Compound; Symmetry; Method; Plasma frequency ω_p [eV]; RMS Fermi velocity [×10⁵ m/s]; Electrical resistivity times electron MFP [×10⁻¹⁶ Ω m²]; Smallest principal plasma frequency [eV]; Largest principal value of ω_p [eV]; Best-axis ρλ [×10⁻¹⁶ Ω m²]
Mn₆Rh₅Pt; Cmmm; r2SCAN; 3.44; 3.69; 17.2; 2.28; 4.04; 12.2
Sr₃Cu₂Si₂; C2/m; r2SCAN; 2.65; 3.58; 27.3; 1.64; 3.34; 18.0
Sr₂Pd₄Ge₃Si; P4̄m2; r2SCAN; 5.08; 6.64; 12.9; 3.25; 5.79; 9.73
ZnSbN; Cm; r2SCAN+rVV10; 4.66; 11.0; 27.7; 0.06; 7.14; 13.3
BaLa₂MgRu; P4/mmm; r2SCAN; 3.12; 4.18; 22.2; 2.76; 3.74; 15.7
Zr₂IrGe₂; P4/mbm; r2SCAN; 2.15; 2.24; 27.1; 1.68; 2.87; 17.0
MgRuGe; P4/nmm; r2SCAN; 2.90; 4.29; 26.2; 1.23; 3.45; 18.7
Tl₅Te₃; I4/mcm; r2SCAN+rVV10; 2.39; 4.85; 45.4; 1.90; 3.15; 31.2